First-principles data

PBEsol ΔSCF on r2SCAN+rVV10 geometries gives a surface Ni atom (bonded to 3 Si, and to N of the adsorbate; level with the adsorbate-free surface's top heavy atom) beside reacted NO (split into N (on Ni and Si) and O (on Si)) on bare NiSi(010), in the setting Pnma, whose b is the shortest axis (coverage 0.89 per nm²) (remark: its lab check passed, but had no case like this; the thin slab distorts; the surface is metastable, as it has a lower form; other products may be lower) a core-level Ni 2p3/2 binding-energy shift (relative to the substrate's own line) of -1.06 eV.